{"formula": "CuPd3Sc2", "sg": "P-3m1", "xc": "r²SCAN", "Sc 3d orbital occupancy per atom": 1.7, "occupied Sc 3d band centre relative to E_F [eV]": -2.76, "Pd 4d orbital occupancy per atom": 9.3, "occupied Pd 4d band centre relative to E_F [eV]": -3.58, "Cu 3d orbital occupancy per atom": 9.8, "occupied Cu 3d band centre relative to E_F [eV]": -2.47}
{"formula": "AgBaCeSeTe2", "sg": "Cmcm", "xc": "r2SCAN+rVV10", "Ag 4d orbital occupancy per atom": 9.8, "barycentre of the filled part of the Ag 4d band referenced to the valence band edge E_v [eV]": -4.57, "Ba 5p orbital occupancy per atom": 6.0, "barycentre of the filled part of the Ba 5p band referenced to the valence band edge E_v [eV]": -13.72, "Ce 5d orbital occupancy per atom": 1.9, "Ce 4f orbital occupancy per atom": 1.3}
{"formula": "La3C3Cl2", "sg": "P21/c", "xc": "r²SCAN", "Cl 3p orbital occupancy per atom": 5.4, "occupied Cl 3p band centre relative to E_F [eV]": -5.94}
{"formula": "CoCr3Ir4", "sg": "I4/mmm", "xc": "r²SCAN", "Cr 3d orbital occupancy per atom": 5.0, "occupied Cr 3d band centre relative to E_F [eV]": -2.21, "Co 3d orbital occupancy per atom": 7.6, "occupied Co 3d band centre relative to E_F [eV]": -2.76, "Ir 5d orbital occupancy per atom": 7.9, "occupied Ir 5d band centre relative to E_F [eV]": -3.43}
{"formula": "Ga3RuY10", "sg": "P63/mmc", "xc": "r²SCAN", "Ga 4p orbital occupancy per atom": 2.5, "occupied Ga 4p band centre relative to E_F [eV]": -1.73}
{"formula": "SiSnZr4", "sg": "P4/mcc", "xc": "r²SCAN", "Si 3p orbital occupancy per atom": 3.0, "occupied Si 3p band centre relative to E_F [eV]": -2.85}
{"formula": "Au2Cu3La2", "sg": "C2/m", "xc": "r²SCAN", "Au 5d orbital occupancy per atom": 9.6, "occupied Au 5d band centre relative to E_F [eV]": -5.17}
{"formula": "Al3MnPt4Y2", "sg": "P-4m2", "xc": "r²SCAN", "Y 4d orbital occupancy per atom": 2.0, "occupied Y 4d band centre relative to E_F [eV]": -2.70, "Mn 3d orbital occupancy per atom": 5.5, "occupied Mn 3d band centre relative to E_F [eV]": -3.19, "Pt 5d orbital occupancy per atom": 9.0, "occupied Pt 5d band centre relative to E_F [eV]": -4.08}
{"formula": "AgPd6Sc", "sg": "P4/mmm", "xc": "r²SCAN", "Sc 3d orbital occupancy per atom": 1.6, "occupied Sc 3d band centre relative to E_F [eV]": -2.66, "Pd 4d orbital occupancy per atom": 9.4, "occupied Pd 4d band centre relative to E_F [eV]": -2.49, "Ag 4d orbital occupancy per atom": 9.8, "occupied Ag 4d band centre relative to E_F [eV]": -4.31}
{"formula": "Cl2Cu5O8Se2", "sg": "P21/c", "xc": "r2SCAN+U", "Cu 3d orbital occupancy per atom": 9.2, "barycentre of the filled part of the Cu 3d band referenced to the valence band edge E_v [eV]": -3.45, "Se 4p orbital occupancy per atom": 2.1, "barycentre of the filled part of the Se 4p band referenced to the valence band edge E_v [eV]": -5.30, "Cl 3p orbital occupancy per atom": 5.6, "barycentre of the filled part of the Cl 3p band referenced to the valence band edge E_v [eV]": -1.89}
{"formula": "Ba4OPSb", "sg": "I4mm", "xc": "r2SCAN+rVV10", "Ba 5p orbital occupancy per atom": 5.9, "barycentre of the filled part of the Ba 5p band referenced to the valence band edge E_v [eV]": -13.24, "Sb 5s orbital occupancy per atom": 1.8, "barycentre of the filled part of the Sb 5s band referenced to the valence band edge E_v [eV]": -7.75, "Sb 5p orbital occupancy per atom": 4.9, "barycentre of the filled part of the Sb 5p band referenced to the valence band edge E_v [eV]": -0.93}
{"formula": "N2PoTh2", "sg": "I4/mmm", "xc": "r²SCAN", "Po 6p orbital occupancy per atom": 4.6, "barycentre of the filled part of the Po 6p band referenced to the valence band edge E_v [eV]": -1.83}
{"formula": "CCsN3O6", "sg": "P21/c", "xc": "r²SCAN", "O 2p orbital occupancy per atom": 4.4, "barycentre of the filled part of the O 2p band referenced to the valence band edge E_v [eV]": -3.18}
{"formula": "Li2O6RuTe", "sg": "Pnn2", "xc": "r²SCAN", "Ru 4d orbital occupancy per atom": 5.8, "barycentre of the filled part of the Ru 4d band referenced to the valence band edge E_v [eV]": -3.73, "Te 5s orbital occupancy per atom": 0.8, "barycentre of the filled part of the Te 5s band referenced to the valence band edge E_v [eV]": -10.86, "Te 5p orbital occupancy per atom": 1.3, "barycentre of the filled part of the Te 5p band referenced to the valence band edge E_v [eV]": -7.06}
{"formula": "O7Ti2V2", "sg": "C2/m", "xc": "r2SCAN+U", "Ti 3d orbital occupancy per atom": 2.0, "barycentre of the filled part of the Ti 3d band referenced to the valence band edge E_v [eV]": -4.77, "V 3d orbital occupancy per atom": 3.1, "barycentre of the filled part of the V 3d band referenced to the valence band edge E_v [eV]": -2.31, "O 2p orbital occupancy per atom": 4.9, "barycentre of the filled part of the O 2p band referenced to the valence band edge E_v [eV]": -4.16}
{"formula": "HIn2Pd6", "sg": "Fm-3m", "xc": "r²SCAN", "H 1s orbital occupancy per atom": 1.1, "occupied H 1s band centre relative to E_F [eV]": -6.59}
{"formula": "Co2Ga7Mg3", "sg": "C2/c", "xc": "r²SCAN", "Co 3d orbital occupancy per atom": 8.1, "occupied Co 3d band centre relative to E_F [eV]": -1.78, "Ga 4s orbital occupancy per atom": 1.2, "occupied Ga 4s band centre relative to E_F [eV]": -6.63, "Ga 4p orbital occupancy per atom": 2.4, "occupied Ga 4p band centre relative to E_F [eV]": -3.74}
{"formula": "HoK2SmTe4", "sg": "P2/m", "xc": "r2SCAN+rVV10", "Te 5p orbital occupancy per atom": 4.8, "barycentre of the filled part of the Te 5p band referenced to the valence band edge E_v [eV]": -1.71}
{"formula": "SrHI2", "sg": "C2/m", "xc": "r2SCAN+rVV10", "H 1s orbital occupancy per atom": 1.0, "barycentre of the filled part of the H 1s band referenced to the valence band edge E_v [eV]": -5.47, "I 5p orbital occupancy per atom": 5.7, "barycentre of the filled part of the I 5p band referenced to the valence band edge E_v [eV]": -1.13}
{"formula": "Ge2IrLa6", "sg": "P-62m", "xc": "r²SCAN", "La 5d orbital occupancy per atom": 2.2, "occupied La 5d band centre relative to E_F [eV]": -1.76, "La 4f orbital occupancy per atom": 0.2, "occupied La 4f band centre relative to E_F [eV]": -1.46, "Ir 5d orbital occupancy per atom": 7.9, "occupied Ir 5d band centre relative to E_F [eV]": -2.74}
{"formula": "C8H20I4N2Pb", "sg": "P21/c", "xc": "r2SCAN+rVV10", "Pb 6p orbital occupancy per atom": 1.6, "barycentre of the filled part of the Pb 6p band referenced to the valence band edge E_v [eV]": -3.19, "C 2p orbital occupancy per atom": 2.9, "barycentre of the filled part of the C 2p band referenced to the valence band edge E_v [eV]": -4.75, "I 5p orbital occupancy per atom": 5.5, "barycentre of the filled part of the I 5p band referenced to the valence band edge E_v [eV]": -1.24}
{"formula": "Co4PdRh", "sg": "F-43m", "xc": "r²SCAN", "Co 3d orbital occupancy per atom": 7.7, "occupied Co 3d band centre relative to E_F [eV]": -3.27, "Rh 4d orbital occupancy per atom": 8.4, "occupied Rh 4d band centre relative to E_F [eV]": -2.73, "Pd 4d orbital occupancy per atom": 9.3, "occupied Pd 4d band centre relative to E_F [eV]": -3.41}
{"formula": "AsClF3Rb", "sg": "P-1", "xc": "r²SCAN", "Rb 4p orbital occupancy per atom": 6.0, "barycentre of the filled part of the Rb 4p band referenced to the valence band edge E_v [eV]": -8.52, "As 4s orbital occupancy per atom": 1.6, "barycentre of the filled part of the As 4s band referenced to the valence band edge E_v [eV]": -7.29, "As 4p orbital occupancy per atom": 1.4, "barycentre of the filled part of the As 4p band referenced to the valence band edge E_v [eV]": -4.54}
{"formula": "AgF6Fr2Ga", "sg": "Fm-3m", "xc": "r²SCAN", "Ag 4d orbital occupancy per atom": 10, "barycentre of the filled part of the Ag 4d band referenced to the valence band edge E_v [eV]": -0.69, "Ga 4s orbital occupancy per atom": 0.4, "barycentre of the filled part of the Ga 4s band referenced to the valence band edge E_v [eV]": -6.11, "Ga 4p orbital occupancy per atom": 0.6, "barycentre of the filled part of the Ga 4p band referenced to the valence band edge E_v [eV]": -4.48}
{"formula": "CrNi7", "sg": "Fm-3m", "xc": "r²SCAN", "Cr 3d orbital occupancy per atom": 5.2, "occupied Cr 3d band centre relative to E_F [eV]": -2.07, "Ni 3d orbital occupancy per atom": 8.8, "occupied Ni 3d band centre relative to E_F [eV]": -2.28}
{"formula": "Rb3PuF6", "sg": "P21/c", "xc": "r2SCAN+U", "F 2p orbital occupancy per atom": 5.7, "barycentre of the filled part of the F 2p band referenced to the valence band edge E_v [eV]": -5.00}
{"formula": "TiIr3B4", "sg": "P63/m", "xc": "r²SCAN", "Ti 3d orbital occupancy per atom": 2.8, "occupied Ti 3d band centre relative to E_F [eV]": -3.18, "Ir 5d orbital occupancy per atom": 7.8, "occupied Ir 5d band centre relative to E_F [eV]": -4.58, "B 2p orbital occupancy per atom": 2.5, "occupied B 2p band centre relative to E_F [eV]": -5.89}
{"formula": "AgPd5Se8", "sg": "F-43m", "xc": "r²SCAN", "Ag 4d orbital occupancy per atom": 9.7, "occupied Ag 4d band centre relative to E_F [eV]": -4.46, "Pd 4d orbital occupancy per atom": 8.8, "occupied Pd 4d band centre relative to E_F [eV]": -3.76, "Se 4p orbital occupancy per atom": 4.4, "occupied Se 4p band centre relative to E_F [eV]": -3.77}
{"formula": "BaGa2SnZn", "sg": "Imm2", "xc": "r²SCAN", "Ga 4p orbital occupancy per atom": 2.5, "occupied Ga 4p band centre relative to E_F [eV]": -3.01, "Sn 5s orbital occupancy per atom": 1.5, "occupied Sn 5s band centre relative to E_F [eV]": -7.38, "Sn 5p orbital occupancy per atom": 3.0, "occupied Sn 5p band centre relative to E_F [eV]": -3.05}
{"formula": "As2CsCu2K3", "sg": "Pm", "xc": "r2SCAN+rVV10", "As 4s orbital occupancy per atom": 1.7, "barycentre of the filled part of the As 4s band referenced to the valence band edge E_v [eV]": -9.83, "As 4p orbital occupancy per atom": 4.6, "barycentre of the filled part of the As 4p band referenced to the valence band edge E_v [eV]": -1.54}
{"formula": "Co2HfIn", "sg": "Fm-3m", "xc": "r²SCAN", "In 5p orbital occupancy per atom": 2.7, "occupied In 5p band centre relative to E_F [eV]": -3.40}
{"formula": "PdTe4", "sg": "Pmna", "xc": "r2SCAN+rVV10", "Pd 4d orbital occupancy per atom": 9.1, "occupied Pd 4d band centre relative to E_F [eV]": -4.04, "Te 5s orbital occupancy per atom": 1.9, "occupied Te 5s band centre relative to E_F [eV]": -11.43, "Te 5p orbital occupancy per atom": 4.1, "occupied Te 5p band centre relative to E_F [eV]": -3.13}